formula; space group; functional; E_f [eV/atom]
tetragonal Ti3Mn2Pd; P4/mmm; BLYP; -0.5